Simulation summary

| crystal | space group | system | functional | result | observed |
|---|---|---|---|---|---|
| CdZn2Te3 | #157 | - | PET-OMat-S (machine-learned potential) | frequency of the lowest Γ-point optical mode (negative values denote imaginary frequencies) 35.36 cm⁻¹; direction-averaged lattice contribution to the thermal conductivity at 300 K 5.085 W/m·K; phonon thermal conductivity κph in the plane normal to c at 300 K 5.077 W/m·K; c-axis lattice thermal conductivity at 300 K 5.101 W/m·K; direction-averaged lattice contribution to the thermal conductivity at 300 K with every element isotopically pure 5.175 W/m·K | - |
| Cu6GaGe | #187 | - | SevenNet-0 (machine-learned potential) | frequency of the lowest Γ-point optical mode (negative values denote imaginary frequencies) 52.27 cm⁻¹ | - |
| delafossite YCuO2 | #166 | -2% [11-20] uniaxial strain | r2SCAN meta-GGA | frequency of the lowest Γ-point optical mode (negative values denote imaginary frequencies) 126.6 cm⁻¹; orientationally averaged electronic relative permittivity εr,∞ 4.651; direction-averaged n(0) 2.157 | - |
| Ga5As4Sb | #119 | - | r2SCAN meta-GGA | frequency of the lowest Γ-point optical mode (negative values denote imaginary frequencies) 53.80 cm⁻¹; direction-averaged lattice contribution to the thermal conductivity at 300 K 24.09 W/m·K; phonon thermal conductivity κph in the plane normal to c at 300 K 27.55 W/m·K; direction-averaged lattice contribution to the thermal conductivity at 300 K with every element isotopically pure 24.60 W/m·K | - |
| Ti6CSb2 | #189 | - | DFT (PBEsol) | frequency of the lowest Γ-point optical mode (negative values denote imaginary frequencies) 105.0 cm⁻¹ | - |
| HfNbN2 | #25 | - | DFT (PBEsol) | frequency of the lowest Γ-point optical mode (negative values denote imaginary frequencies) 163.7 cm⁻¹; electron-phonon coupling strength λ 0.454; mean free path of electrons at 300 K 4.483 nm | - |
| PdPtF6 | #148 | - | PET-MAD-S 1.6 (machine-learned potential) | frequency of the lowest Γ-point optical mode (negative values denote imaginary frequencies) 95.90 cm⁻¹ | - |
| TiTaCo2Si2 | #38 | under biaxial strain of -3.6% in the (010) plane, other dimensions fixed | r2SCAN meta-GGA | frequency of the lowest Γ-point optical mode (negative values denote imaginary frequencies) 115.4 cm⁻¹ | - |
| CaAg | #63 | - | DFT (PBEsol) | frequency of the lowest Γ-point optical mode (negative values denote imaginary frequencies) 77.47 cm⁻¹; electron-phonon coupling strength λ 0.232; mean free path of electrons at 300 K 15.00 nm | - |
| Ti4Ga3 | #191 | - | SevenNet-0 (machine-learned potential) | frequency of the lowest Γ-point optical mode (negative values denote imaginary frequencies) 85.94 cm⁻¹ | - |
| Ba3BSbO3 | P63/mmc | - | PET-OMat-S (machine-learned potential) | frequency of the lowest Γ-point optical mode (negative values denote imaginary frequencies) 41.57 cm⁻¹; direction-averaged lattice contribution to the thermal conductivity at 300 K 1.016 W/m·K; phonon thermal conductivity κph in the plane normal to c at 300 K 1.055 W/m·K; c-axis lattice thermal conductivity at 300 K 0.938 W/m·K; direction-averaged lattice contribution to the thermal conductivity at 300 K with every element isotopically pure 1.023 W/m·K | - |
| Sr2SeTe | #123 | - | DFT (PBEsol) | frequency of the lowest Γ-point optical mode (negative values denote imaginary frequencies) 53.68 cm⁻¹; orientationally averaged electronic relative permittivity εr,∞ 5.875; direction-averaged n(0) 2.424 | - |
| HfSnO4 | #65 | - | DFT (PBEsol) | frequency of the lowest Γ-point optical mode (negative values denote imaginary frequencies) 116.2 cm⁻¹; direction-averaged lattice contribution to the thermal conductivity at 300 K 28.33 W/m·K; direction-averaged lattice contribution to the thermal conductivity at 300 K with every element isotopically pure 28.80 W/m·K | - |
| ThSi2-type YSi2 | #141 | +3% [100] uniaxial strain, lateral dimensions fixed | HSE06 hybrid DFT | frequency of the lowest Γ-point optical mode (negative values denote imaginary frequencies) 98.10 cm⁻¹ | - |
| LiAgAl2Te4 | I-4 | - | HSE06 hybrid DFT | frequency of the lowest Γ-point optical mode (negative values denote imaginary frequencies) 42.17 cm⁻¹ | - |
| Hf3SnO8 | P-43m | - | DFT (PBEsol) | frequency of the lowest Γ-point optical mode (negative values denote imaginary frequencies) 113.1 cm⁻¹ | - |
| Sr2Ge3Al5 | #115 | - | DFT (PBEsol) | frequency of the lowest Γ-point optical mode (negative values denote imaginary frequencies) 57.94 cm⁻¹; phonon contribution to the basal-plane electrical resistivity at 300 K 30.48 μΩ·cm; phonon contribution to the c-axis resistivity at 300 K 159.0 μΩ·cm; electron-phonon coupling strength λ 0.924; mean free path of electrons at 300 K 3.919 nm | - |
| Cs2SrS2O8 | #166 | - | MACE-MPA-0 (machine-learned potential) | frequency of the lowest Γ-point optical mode (negative values denote imaginary frequencies) -79.39 cm⁻¹ | - |
| Li2CdSnBr6 | #146 | under biaxial strain of +1.5% in the (10-10) plane, other dimensions fixed | HSE06 hybrid DFT | frequency of the lowest Γ-point optical mode (negative values denote imaginary frequencies) 41.04 cm⁻¹ | - |
| GeSnS2 | #38 | - | r2SCAN+rVV10 | frequency of the lowest Γ-point optical mode (negative values denote imaginary frequencies) -155.8 cm⁻¹ | - |
| GeSi7 | #156 | - | r2SCAN meta-GGA | frequency of the lowest Γ-point optical mode (negative values denote imaginary frequencies) 78.85 cm⁻¹; direction-averaged lattice contribution to the thermal conductivity at 300 K 71.94 W/m·K; phonon thermal conductivity κph in the plane normal to c at 300 K 86.23 W/m·K; c-axis lattice thermal conductivity at 300 K 43.35 W/m·K; direction-averaged lattice contribution to the thermal conductivity at 300 K with every element isotopically pure 80.22 W/m·K | - |
| wurtzite BeO | #186 | -2.25% [0001] uniaxial strain | r2SCAN meta-GGA | frequency of the lowest Γ-point optical mode (negative values denote imaginary frequencies) 345.6 cm⁻¹; direction-averaged lattice contribution to the thermal conductivity at 300 K 374.9 W/m·K; phonon thermal conductivity κph in the plane normal to c at 300 K 368.7 W/m·K; c-axis lattice thermal conductivity at 300 K 387.3 W/m·K; direction-averaged lattice contribution to the thermal conductivity at 300 K with every element isotopically pure 383.3 W/m·K | unstrained BeO (beryllia, P63mc): thermal conductivity 260 W/(m K) (298 K); unstrained BeO (bromellite, P63mc): thermal conductivity 370 W/(m K) (in the basal plane); unstrained BeO (wurtzite, P63mc): thermal conductivity 260 W/(m K) |
| Ga4InAl2N7 | #160 | - | PET-MAD-S 1.6 (machine-learned potential) | frequency of the lowest Γ-point optical mode (negative values denote imaginary frequencies) 74.20 cm⁻¹; direction-averaged lattice contribution to the thermal conductivity at 300 K 6.053 W/m·K; phonon thermal conductivity κph in the plane normal to c at 300 K 6.288 W/m·K; c-axis lattice thermal conductivity at 300 K 5.582 W/m·K; direction-averaged lattice contribution to the thermal conductivity at 300 K with every element isotopically pure 6.069 W/m·K | - |
| Mg5S3Se2 | #8 | - | r2SCAN meta-GGA | frequency of the lowest Γ-point optical mode (negative values denote imaginary frequencies) 70.15 cm⁻¹; orientationally averaged electronic relative permittivity εr,∞ 3.969; direction-averaged n(0) 1.992 | - |